| Formula | Space group | Theory | Remark | Alloy formation enthalpy from the Aea2 parent compounds CaO3 and MgO3 [meV/atom] |
|---|---|---|---|---|
| Ca3MgO12 | C2, monoclinic | PBEsol+D3(BJ) | doubtful: it includes the strain energy of another functional's geometry | -5.983 |